{"formula": "CuAgSe4O10", "sg": "P-1", "xc": "SevenNet-0+D3(BJ) (machine-learned potential)", "bulk modulus [GPa]": 16}
{"formula": "ordered Mg0.6Zn0.4S0.2Te0.8", "sg": "Cm, No. 8", "xc": "DFT (PBEsol)", "bulk modulus [GPa]": 45}
{"formula": "ordered Sc0.25In0.5Al0.25N", "sg": "I-4, No. 82", "xc": "DFT (r2SCAN)", "bulk modulus [GPa]": 157}
{"formula": "C3HfNbTi", "sg": "Imm2, No. 44", "xc": "DFT (PBEsol)", "bulk modulus [GPa]": 278}
{"formula": "AlMgPSe", "sg": "R3m, No. 160", "xc": "DFT (PBEsol)", "bulk modulus [GPa]": 65}
{"formula": "Cu2Ir2Pt", "sg": "C2/m, No. 12", "xc": "DFT (PBEsol)", "remark": "doubtful: it relaxed to a cell whose proportions differ from the given one's by over 8%", "bulk modulus [GPa]": 269}
{"formula": "Mg2YSi2", "sg": "P4/mmm", "xc": "DFT (PBEsol)", "bulk modulus [GPa]": 74}
{"formula": "AgTlTe", "sg": "P-6m2", "xc": "PET-OMat-S (machine-learned potential)", "bulk modulus [GPa]": 26}
{"formula": "CrV", "sg": "Pm-3m, No. 221", "xc": "DFT (r2SCAN)", "bulk modulus [GPa]": 240}
{"formula": "Au2RuZr", "sg": "P4/mmm, No. 123", "xc": "PET-OMat-S (machine-learned potential)", "bulk modulus [GPa]": 177}
{"formula": "BaFeRhP2", "sg": "I-4m2", "xc": "hybrid DFT (HSE06)", "bulk modulus [GPa]": 99}
{"formula": "O8P2SrTi", "sg": "P-3, No. 147", "xc": "SevenNet-l3i5 (machine-learned potential)", "bulk modulus [GPa]": 41}
{"formula": "ordered Ba0.5Ca0.5ZnCd", "sg": "P-3m1, No. 164", "xc": "PET-OMat-S (machine-learned potential)", "bulk modulus [GPa]": 31}
{"formula": "GaOPSr", "sg": "P3m1, No. 156", "xc": "PET-MAD-S 1.6 (machine-learned potential)", "bulk modulus [GPa]": 77}
{"formula": "Cd6SSeTe4", "sg": "Cm, No. 8", "xc": "Stillinger-Weber (force field)", "bulk modulus [GPa]": 47}
{"formula": "Sn2Ge7Si3", "sg": "P3m1", "xc": "PET-OMat-S (machine-learned potential)", "bulk modulus [GPa]": 56}